Task: estimate the LAK + Landauer transport result for the CsCl-type IrAl(110) / 4 atomic planes of rock-salt TiN(001) / CsCl-type IrAl(110) junction (lowest layer named first, shared in-plane supercell holding 7:10:7 surface cells, peak strain 0.6%, angle between close-packed rows across the lower interface 9°, across the upper 9°) (remark: the same calculation in r2SCAN missed its lab check on sharp joins of pure metals; an idealized interface).
Answer: area-normalized resistance 17.6 fΩ m², mean reflection coefficient for electrons 83.0 % and Landauer G/A 0.04723 ×10¹⁵ S/m²

Task: estimate the r2SCAN + Landauer transport result for the metal-to-metal interface of bcc W(001) with an interfacial O dose of 3.3 × 10¹⁴ at/cm² (from bottom to top, no twist between close-packed directions) (remark: this method missed its lab check on sharp joins of pure metals; an idealized interface; it has moments that may be an artifact).
Answer: area-normalized resistance 0.553 fΩ m², mean reflection coefficient for electrons 32.9 % and Landauer G/A 0.5946 ×10¹⁵ S/m²